{"compound": "ordered BeCdS1.5Se0.5", "space_group": "P3m1", "method": "PET-OMat-S (machine-learned potential)", "remark": "without LO-TO splitting", "highest zone-center phonon frequency [cm⁻¹]": 599}
{"compound": "Y2ScInO", "space_group": "P4/mmm", "method": "r2SCAN", "volume [Å³ per atom]": 20.4}
{"compound": "ordered Hf0.5Ti0.5NBr", "space_group": "P2/m", "method": "rVV10", "formation energy [eV per atom]": -1.66}
{"compound": "LiLaNI", "space_group": "R3m", "method": "PET-OMAD-S+D3(BJ) (machine-learned potential)", "volume [Å³ per atom]": 22.3}
{"compound": "Ga5N2P3", "space_group": "R3m", "method": "LDA", "remark": "doubtful: it includes the strain energy of another functional's geometry", "formation energy [eV per atom]": -0.37}
{"compound": "Mg4BeSe2Te3", "space_group": "Imm2", "method": "PBEsol", "elastic Debye temperature [K]": 222.7}
{"compound": "La4GeP", "space_group": "P4/mmm", "method": "LDA", "density of states within about 0.2 eV of the Fermi level [states/eV per atom]": 0.806}
{"compound": "LuScTa2O8", "space_group": "C2", "method": "PBEsol", "transverse speed of sound in a polycrystal [km/s]": 2.884, "elastic Debye temperature [K]": 428.5}
{"compound": "fergusonite lutetium niobate", "system": "-1% biaxial strain parallel to (001)", "method": "r2SCAN", "volume [Å³ per atom]": 11.7}
{"compound": "TiNiIrAl", "space_group": "F-43m", "system": "at 8 gigapascals", "method": "PBEsol+DMFT", "largest lasting moment of a d shell in the paramagnet [μB]": 0.131, "largest instantaneous moment of a d shell [μB]": 1.555, "mass enhancement of the quasiparticles": 1.255}
{"compound": "ZrPt2SSe5", "space_group": "P3m1", "system": "under uniaxial strain of +2.25% in the [0001] direction, other dimensions fixed", "method": "MS-B86bl", "density of states within about 0.2 eV of the Fermi level [states/eV per atom]": 0.101}
{"compound": "Sc5Ga3N8", "space_group": "Immm", "method": "PBEsol", "remark": "without LO-TO splitting", "highest zone-center phonon frequency [cm⁻¹]": 640}
{"compound": "Bi3InSe3Te3", "space_group": "R3m", "method": "r2SCAN+rVV10", "hole mass (harmonic mean over directions) [m_e]": 0.739}
{"compound": "magnesium cyanamide", "space_group": "R-3m", "method": "LDA", "calculated band gap [eV]": 0.57}
{"compound": "Li2ZrCl6", "space_group": "R-3", "method": "rVV10", "hole mass (harmonic mean over directions) [m_e]": 1.217, "shear modulus (Hill average) [GPa]": 10.67, "Young's modulus (Hill average) [GPa]": 27.11, "elastic constant C11 [GPa]": 48.42, "elastic constant C12 [GPa]": 15.74}
{"compound": "Y3Ni2O6", "space_group": "I4/mmm", "method": "PBEsol", "density [g/cm³]": 6.224, "mean distance to the nearest neighbour [Å]": 2.059, "lattice constant a [Å]": 3.789, "lattice constant c [Å]": 17.85, "mean distance from the Y site to its 8 nearest neighbours [Å]": 2.418}
{"compound": "NaLi2N9", "space_group": "C2/m", "method": "r2SCAN+D3(BJ)", "static dielectric constant": 7.9}
{"compound": "Ba3SiS4O", "space_group": "R3m", "method": "r2SCAN", "volume [Å³ per atom]": 28.1}
{"compound": "ordered CdS0.25Se0.25Te0.5", "space_group": "R3m", "method": "r2SCAN", "mean electron effective mass [electron masses]": 0.10}
{"compound": "VFe", "space_group": "P21/m", "method": "LDA", "remark": "not the ground state", "density of states within about 0.2 eV of the Fermi level [states/eV per atom]": 1.183, "mean Fermi velocity [10⁵ m/s]": 2.662, "spin polarisation near the Fermi level [%]": 43.43, "largest spin moment on one atom [μB]": 1.584, "observed": "VFe (CsCl type, ordered, Pm-3m): ordered moment 1.14 μB (for Fe, approximate, derived from sublattice moments of 80% ordered sample)"}
{"compound": "tetragonal zirconia", "system": "shear strain of +1.5% between the [100] and [001] directions", "method": "SCAN", "energy relative to the unstrained cell [meV/atom]": 0.247, "shear stress [GPa]": 0.475}
{"compound": "Zr2FeRh", "space_group": "P4/mmm", "method": "AM05", "volume [Å³ per atom]": 16.3}
{"compound": "YSi2", "space_group": "P6/mmm", "system": "+2.4% uniaxial strain along [1-100]", "method": "r2SCAN+rVV10", "remark": "doubtful", "energy relative to the unstrained cell [meV/atom]": -6.002}
{"compound": "CaMgTe2", "space_group": "R-3m", "system": "-2.4% biaxial strain parallel to (0001)", "method": "r2SCAN", "strain normal to the (0001) plane [%]": 1.637}